DFT results

Rb$_{2}$Sc$_{6}$Te$_{9}$ in P6$_{3}$/mcm by r²SCAN+rVV10 -> K$_{0}$ 34 GPa
Chevrel-phase MgMo$_{3}$Se$_{4}$ in P$\bar{1}$ by DFT (r2SCAN) -> K$_{0}$ 53 GPa